As measured, ThGeO4 (I41/amd) has a bulk modulus of 166 GPa (zircon, powder, 298 K, 3rd order Birch-Murnaghan fit, high-pressure X-ray diffraction). According to PBEsol, Reuss's bound at 300 K, thorium orthogermanate (ThGeO<sub>4</sub>) (I4<sub>1</sub>/amd, tetragonal) has a PBEsol Reuss bulk modulus K<sub>R</sub> at 300 K of 160 GPa. According to PBEsol, Reuss's bound at 300 K, Zr5Si3B (P63/mcm) has a PBEsol Reuss bulk modulus K<sub>R</sub> at 300 K of 142.3 GPa. At the PBEsol, Reuss's bound at 300 K level, Sc<sub>2</sub>BN (Cmcm, orthorhombic) shows a PBEsol Reuss bulk modulus K<sub>R</sub> at 300 K of 159 GPa. At the PBEsol, Reuss's bound at 300 K level, Fe4ZnB4 (P-4m2, #115) shows a PBEsol Reuss bulk modulus K<sub>R</sub> at 300 K of 203.5 GPa. At the PBEsol, Reuss's bound at 300 K level, niobium diboride (NbB<sub>2</sub>) (R-3m, rhombohedral) shows a PBEsol Reuss bulk modulus K<sub>R</sub> at 300 K of 270 GPa. According to PBEsol, Reuss's bound at 300 K, barium zinc tungstate (Ba<sub>2</sub>ZnWO<sub>6</sub>) (Fm-3m, cubic) has a PBEsol Reuss bulk modulus K<sub>R</sub> at 300 K of 134 GPa. At the PBEsol, Reuss's bound at 300 K level, Zr<sub>3</sub>Nb<sub>6</sub>Ge<sub>2</sub>C<sub>7</sub> (P-3m1, trigonal) shows a PBEsol Reuss bulk modulus K<sub>R</sub> at 300 K of 228.4 GPa. At the PBEsol, Reuss's bound at 300 K level, thorium nickel silicide (ThNiSi<sub>2</sub>) (Cmcm, orthorhombic) shows a PBEsol Reuss bulk modulus K<sub>R</sub> at 300 K of 142 GPa.